We ran r2SCAN meta-GGA on Pd3In (Pm-3m) (DFT-r2SCAN optimised crystal structure) and found that its Fermi velocity averaged over the Fermi surface is 5.94 ×10⁵ m/s.
We ran GGA-PBEsol on Pd3S (Cmcm) (r²SCAN geometry, b < c < a setting) and found that its Fermi velocity averaged over the Fermi surface is 4.44 ×10⁵ m/s.
When K (Fm-3m) (r2SCAN structure) is calculated with HSE06 hybrid DFT, the Fermi velocity averaged over the Fermi surface is 9.05 ×10⁵ m/s.
When α-Ti (P63/mmc) (r2SCAN structure) is calculated with GGA-PBEsol (remark: the lattice has imaginary phonons at 295 K in one or more functionals), the Fermi velocity averaged over the Fermi surface is 3.46 ×10⁵ m/s.
When Li2Ca2Ta3O10 (I4/mmm) (DFT-r2SCAN optimised crystal structure) is calculated with GGA-PBEsol, the Fermi velocity averaged over the Fermi surface is 5.33 ×10⁵ m/s.
When BaTaSe3 (P63/mmc) (r2SCAN structure) is calculated with GGA-PBEsol (remark: without dispersion, so weakly bound layers or chains may lie too far apart), the Fermi velocity averaged over the Fermi surface is 4.47 ×10⁵ m/s.
We ran r²SCAN with spin–orbit coupling on Nb7Ru6B8 (P6/m) (DFT-r2SCAN optimised crystal structure) and found that its Fermi velocity averaged over the Fermi surface is 2.88 ×10⁵ m/s.
We ran r2SCAN meta-GGA on MoPt2-type VNi2 (r²SCAN geometry, a < b < c setting) and found that its Fermi velocity averaged over the Fermi surface is 4.11 ×10⁵ m/s.